Calculations on Cl on O's site next to N on O's site in monoclinic ZrO2 (P21/c) (charge +3, spin 1/2, on the O site with 3 Zr at a mean 2.09 Å and the O site with 3 Zr at a mean 2.09 Å, about C1 symmetry, nucleus: Zr with 7 O at 2.07 to 2.29 Å, 3.02 Å from the atom with the most spin) with PBEsol on HSE06 geometries yield a C_Q(⁹¹Zr) of -41.1 MHz and a spin-up minus spin-down electron count in the atom's Voronoi cell of 0.009 electrons.